PBEsol gives Si: silicon with 1 As and 1 C added, and 3 Si removed, structure 72c75f an energy from the start of -0.35 eV.